| crystal | system | method | remark | result |
|---|---|---|---|---|
| bare (110) face of NiAl | reaction MoOCl4 → MoOCl3* + Cl*, 0.92 nm² supercell | RPBE//r2SCAN+rVV10 | r2SCAN+rVV10 missed its lab check on barriers | energy barrier with respect to the adsorbed state 0.05 eV; ETS relative to the separated reactants -1.14 eV |
| amorphous HfO2 surface bearing 6.7 OH groups per nm² | reaction CoCp(CO)2 → Co(C5H5)(CO)* + CO (CoCp(CO)2 = dicarbonyl(cyclopentadienyl)cobalt), A = 1.19 nm², P = 10 Pa | transition-state theory on rev-vdW-DF2//r2SCAN+rVV10 | this method missed its lab check on sticking probabilities; a higher saddle may lie on the way; one patch of a glass that a learned potential made; other bonds change too; the saddle may be that of another motion | common logarithm of the net per-site reaction rate in s⁻¹ at 150 °C, competition from other reactions ignored -12.1; common logarithm of the net per-site reaction rate in s⁻¹ at 250 °C, competition from other reactions ignored -10.0; common logarithm of the net per-site reaction rate in s⁻¹ at 350 °C, competition from other reactions ignored -8.5; common logarithm of the net per-site reaction rate in s⁻¹ at 450 °C, competition from other reactions ignored -7.4 |
| clean (110) facet of Mo | reaction Si(OH)(OtBu)3 → Si(OH)(OtBu)2* + OtBu* (Si(OH)(OtBu)3 = tris(tert-butoxy)(hydroxy)silane) at a full inhibitor layer of aniline (bound by aniline → C6H6N* + ½ H2; 2.6 per nm²), less one molecule per cell,, 1.54 nm² supercell | rev-vdW-DF2//r2SCAN+rVV10 | not checked against measurements | ETS relative to the separated reactants 1.42 eV; energy barrier with respect to the adsorbed state 2.65 eV; shift of the transition-state energy by the inhibitor, inhibited less uninhibited surface, each at its best site 2.82 eV; energy of the adsorbed products relative to the separated reactants 0.30 eV |
| bare (100) face of TiN | Mo(CO)6 adsorbed, 1.16 nm² supercell | r2SCAN+rVV10 | not checked against measurements | molecular adsorption energy, E(surface + molecule) − E(surface) − E(molecule) -1.66 eV |
| 0.50 ML O/W(110) in the (2×1) phase (3-fold hollow sites) | reaction C3H9Si* → CH3* + C2H6Si* at a full inhibitor layer of (dimethylamino)trimethylsilane (bound by SiMe3(NMe2) → SiC3H9* + C2H6N*; 1.2 per nm²), 1.70 nm² supercell | optB88-vdW//r2SCAN+rVV10 | r2SCAN+rVV10 missed its lab check on layers' densities and losses; the products may lie far above their lowest places | reaction energy to the adsorbed products 0.78 eV |
| clean (0001) facet of Ru | reaction [C5H7O2]* + Ru(tmm)(CO)3 → [C5H7O2]Ru(tmm)(CO)2* + CO (Ru(tmm)(CO)3 = tricarbonyl(trimethylenemethane)ruthenium) at a full inhibitor layer of acetylacetone (enol) (bound by Hacac → C5H7O2* + ½ H2; 2.5 per nm²), less one molecule per cell,, A = 1.57 nm², P = 10 Pa | transition-state theory on optB88-vdW//r2SCAN+rVV10 | not checked against measurements; a higher saddle may lie on the way; from a constrained structure, not a true saddle; other bonds change too; the top may be a constrained point on the way into the layer; with estimated vibrations | common logarithm of the net per-site reaction rate in s⁻¹ at 150 °C, competition from other reactions ignored -1.2; common logarithm of the net per-site reaction rate in s⁻¹ at 250 °C, competition from other reactions ignored -1.0; common logarithm of the net per-site reaction rate in s⁻¹ at 350 °C, competition from other reactions ignored -0.9 |
| clean (111) facet of Cu | reaction C2F3O2* + H2 → CF3COOH + H* at a full inhibitor layer of CF3COOH (bound by CF3COOH → C2O2F3* + ½ H2; 6.1 per nm²), A = 1.48 nm², P = 10 Pa | transition-state theory on rev-vdW-DF2//r2SCAN+rVV10 | r2SCAN+rVV10 missed its lab check on layers' densities and losses | common logarithm of the net per-site reaction rate in s⁻¹ at 150 °C, competition from other reactions ignored -6.1; common logarithm of the net per-site reaction rate in s⁻¹ at 250 °C, competition from other reactions ignored -4.4; common logarithm of the net per-site reaction rate in s⁻¹ at 350 °C, competition from other reactions ignored -3.3; common logarithm of the net per-site reaction rate in s⁻¹ at 450 °C, competition from other reactions ignored -2.5 |
| (101) surface of α-cristobalite SiO2 with an areal chlorine density of 4.9 nm⁻² | reaction MoOCl4 → MoOCl3* + Cl* (opening one of the surface's Si-O bonds), 1.63 nm² supercell | optB88-vdW//r2SCAN+rVV10 | r2SCAN+rVV10 missed its lab check on barriers; a lower path may exist | energy barrier with respect to the adsorbed state 3.43 eV; ETS relative to the separated reactants 2.83 eV |
| amorphous Si3N4 with 4.3 NH2 and 4.3 NH per nm² | reaction N-H* + Ru(EtCp)2 → N-Ru(EtCp)* + EtCpH (Ru(EtCp)2 = bis(ethylcyclopentadienyl)ruthenium) at a full inhibitor layer of phenol (bound by phenol → C6H5O* + H*; 1.7 per nm²), less one molecule per cell,, 1.16 nm² cell, gas at 10 Pa | transition-state theory on ωB97M-V//r2SCAN+rVV10 | not checked against measurements; an unconfirmed saddle; its edge-sharing tetrahedra may be unusually reactive; one patch of a glass that a learned potential made; the slab has a lower form; with estimated vibrations | common logarithm of the net per-site reaction rate in s⁻¹ at 150 °C, competition from other reactions ignored -22.1; common logarithm of the net per-site reaction rate in s⁻¹ at 250 °C, competition from other reactions ignored -16.5; common logarithm of the net per-site reaction rate in s⁻¹ at 350 °C, competition from other reactions ignored -13.7 |
| bare Cu(111) versus methylated amorphous SiO2 (a model of SiOCH), with 2.8 Si-CH3 and 1.4 OH per nm² | initial uptake of (1,3-cyclohexadiene)(methylcyclopentadienyl)iridium with no inhibitor, partial pressure of the precursor: 10 Pa | transition-state theory on optB88-vdW//r2SCAN+rVV10 (no better than guessing on published processes) | r2SCAN+rVV10 missed its lab check on sticking probabilities; first steps on ideal surfaces, not a film's selectivity; one patch of a glass that a learned potential made; the slab may have a lower form; this approach missed its lab check on selectivity | log10 of the Cu(111)/SiOCH uptake rate ratio at 150 °C 5.9; log10 of the Cu(111)/SiOCH uptake rate ratio at 250 °C 3.9 |
| H-terminated Si(110) (one H per top-layer Si atom) | reaction MoCl5 → MoCl4* + Cl* (opening one of the surface's Si-Si bonds), 1.25 nm² supercell | HSE06-D3(BJ)//r2SCAN+rVV10 | not checked against measurements; other bonds change too | energy of the adsorbed products relative to the separated reactants -0.30 eV |
| OH-terminated wurtzite ZnO(0001) with a bridging hydroxyl density of 5.6 nm⁻² | tetrakis(dimethylamido)hafnium adsorbed on a full inhibitor layer of (dimethylamino)trimethylsilane (bound by SiMe3(NMe2) + H* → SiC3H9* + C2H7N; 2.8 per nm²), A = 1.44 nm², P = 10 Pa | transition-state theory on rev-vdW-DF2//r2SCAN+rVV10 | not checked against measurements; the polar slab has an unscreened field; with estimated vibrations | common logarithm of the fraction of sites occupied by the intact molecule at equilibrium at 250 °C, disregarding reactions -11.3 |